First-principles data

HSE06 on r2SCAN geometries predicts that an O atom (neighbours Ga at 1.81 Å (which has 3 O), In at 2.12 Å (6 O), In at 2.25 Å (5 O); 3.59 Å from the defect) at an O vacancy (charge +1; the missing O was bonded to 2 In, 1 Ga and 1 Zn; nearest metals Zn at 1.9 Å, Ga at 2.0 Å, In at 2.5 Å, In at 2.7 Å and Ga at 3.2 Å) in amorphous mixed oxide of indium, gallium and zinc in the atomic proportions 4:1:1 (remark: not checked against measurements; a learned potential made the glass; the structure isn't a minimum in HSE06; this form is never the stable one in HSE06) has an oxygen-17 isotropic hyperfine coupling (HFC) of -27.8 MHz, a smallest-magnitude principal value of the ¹⁷O hyperfine tensor of -12.5 MHz, a ¹⁷O hyperfine tensor eigenvalue of second-largest magnitude of -13.3 MHz and a ¹⁷O hyperfine tensor eigenvalue of greatest magnitude of -57.5 MHz. LAK on r2SCAN geometries gives an O atom (neighbours Ga at 1.83 Å (which has 4 O), Ga at 1.84 Å (4 O), In at 2.16 Å (4 O); 3.11 Å from the defect) at an O vacancy holding one H (charge 0; as H on metal; the missing O was bonded to 1 In and 2 Ga; nearest metals Ga at 1.7 Å, In at 2.1 Å, Ga at 2.4 Å, In at 3.0 Å and Ga at 3.6 Å) in amorphous InGaO_x (In/Ga = 1/2) (remark: not checked against measurements; a learned potential made the glass; it may ionize in a larger cell; this form is never the stable one in HSE06) an oxygen-17 isotropic hyperfine coupling (HFC) of -55.8 MHz, a smallest-magnitude principal value of the ¹⁷O hyperfine tensor of -49.1 MHz, a ¹⁷O hyperfine tensor eigenvalue of second-largest magnitude of -49.3 MHz and a ¹⁷O hyperfine tensor eigenvalue of greatest magnitude of -68.9 MHz. DFT-r2SCAN predicts that an O atom (neighbours Ga at 1.86 Å (which has 5 O), Ga at 1.87 Å (4 O), Ga at 1.88 Å (3 O); 2.85 Å from the defect) at an O vacancy (charge +1; the missing O was bonded to 3 Ga; nearest metals Ga at 1.6 Å, Ga at 2.1 Å, Ga at 2.2 Å, Ga at 3.1 Å and Zn at 3.3 Å) in amorphous Ga-Zn oxide (Ga:Zn = 2:1) (remark: not checked against measurements; a learned potential made the glass; this form is never the stable one in HSE06) has an oxygen-17 isotropic hyperfine coupling (HFC) of -52.4 MHz, a smallest-magnitude principal value of the ¹⁷O hyperfine tensor of -41.2 MHz, a ¹⁷O hyperfine tensor eigenvalue of second-largest magnitude of -41.5 MHz and a ¹⁷O hyperfine tensor eigenvalue of greatest magnitude of -74.5 MHz. HSE06 on r2SCAN geometries predicts that an O atom (neighbours Ga at 1.86 Å (which has 4 O), Ga at 1.87 Å (3 O), In at 2.35 Å (5 O); 3.45 Å from the defect) at an O vacancy holding one H (charge 0; as H on metal; the missing O was bonded to 3 In; nearest metals In at 2.0 Å, In at 2.1 Å, Ga at 2.4 Å, In at 2.6 Å and Ga at 3.1 Å) in amorphous mixed oxide of indium, gallium and zinc in the atomic proportions 2:3:1 (remark: not checked against measurements; a learned potential made the glass; it may ionize in a larger cell; this form is never the stable one in HSE06) has an oxygen-17 isotropic hyperfine coupling (HFC) of -49.3 MHz, a smallest-magnitude principal value of the ¹⁷O hyperfine tensor of -30.2 MHz, a ¹⁷O hyperfine tensor eigenvalue of second-largest magnitude of -30.9 MHz and a ¹⁷O hyperfine tensor eigenvalue of greatest magnitude of -86.7 MHz. DFT-r2SCAN gives an O atom (neighbours Ga at 1.81 Å (which has 3 O), Ga at 1.88 Å (4 O), Ga at 1.97 Å (5 O); 1.96 Å from the defect) at an O vacancy with one H 2.3 Å away (charge 0; as H on metal; the missing O was bonded to 3 Ga; the metals nearest to the vacant site are Ga at 1.6 Å, Ga at 1.7 Å, Ga at 1.9 Å, Zn at 3.2 Å and Ga at 3.3 Å) in amorphous GaZnO_x (Ga/Zn = 5/1) (remark: not checked against measurements; a learned potential made the glass; this form is never the stable one in HSE06) an oxygen-17 isotropic hyperfine coupling (HFC) of -40.8 MHz, a smallest-magnitude principal value of the ¹⁷O hyperfine tensor of -24.2 MHz, a ¹⁷O hyperfine tensor eigenvalue of second-largest magnitude of -24.5 MHz and a ¹⁷O hyperfine tensor eigenvalue of greatest magnitude of -73.7 MHz. LAK on r2SCAN geometries predicts that an O atom (neighbours Zn at 1.96 Å (which has 4 O), Zn at 2.13 Å (4 O), In at 2.17 Å (5 O), In at 2.30 Å (4 O); 2.91 Å from the defect) at an O vacancy with one H 2.4 Å away (charge 0; as H on metal; the missing O was bonded to 2 In and 2 Zn; the metals nearest to the vacant site are In at 1.8 Å, In at 2.0 Å, In at 2.5 Å, Zn at 2.5 Å and Zn at 2.8 Å) in amorphous mixed oxide of indium, gallium and zinc in the atomic proportions 5:1:6 (remark: not checked against measurements; a learned potential made the glass; it may ionize in a larger cell; this form is never the stable one in HSE06) has an oxygen-17 isotropic hyperfine coupling (HFC) of -61.3 MHz, a smallest-magnitude principal value of the ¹⁷O hyperfine tensor of -51.8 MHz, a ¹⁷O hyperfine tensor eigenvalue of second-largest magnitude of -52.2 MHz and a ¹⁷O hyperfine tensor eigenvalue of greatest magnitude of -79.9 MHz. LAK on r2SCAN geometries gives an O atom (neighbours Ga at 1.83 Å (which has 4 O), Zn at 2.05 Å (4 O), In at 2.31 Å (4 O), In at 2.60 Å (6 O); 3.31 Å from the defect) at an O vacancy holding one H (charge 0; as H on metal; the missing O was bonded to 2 In and 1 Ga; nearest metals In at 1.7 Å, In at 2.1 Å, Ga at 2.9 Å, Zn at 3.0 Å and Ga at 3.1 Å) in underdense amorphous InGaZnO₄ of density 5.53 g/cm³ (remark: not checked against measurements; a learned potential made the glass; it may ionize in a larger cell; this form is never the stable one in HSE06) an oxygen-17 isotropic hyperfine coupling (HFC) of -53.2 MHz, a smallest-magnitude principal value of the ¹⁷O hyperfine tensor of -45.2 MHz, a ¹⁷O hyperfine tensor eigenvalue of second-largest magnitude of -45.6 MHz and a ¹⁷O hyperfine tensor eigenvalue of greatest magnitude of -68.9 MHz.